DFT results

At the a search for hops corrected in HSE06 (with a learned potential, which alone relaxed some or all structures) level, MgTa2O6 (space group P42/mnm) shows a HSE06-calculated migration energy E$_m$ for 3D diffusion of H_i of 0.969 eV.

According to a search for hops corrected in HSE06 (with a learned potential, which alone relaxed some or all structures), wolframite-type TaScO$_4$ has a HSE06-calculated migration energy E$_m$ for 3D diffusion of H_i of 1.173 eV.